Computed values

| Compound | Space group | Theory | Maximum local moment m_max [Bohr magnetons] | Volume magnetization μ_0M [T] | Energetic preference for ferromagnetism over the lowest-lying alternative ordering [meV per magnetic atom] |
|---|---|---|---|---|---|
| Mo8O21 | Pc | r2SCAN+U | 0.93 | 0.00 | -4 |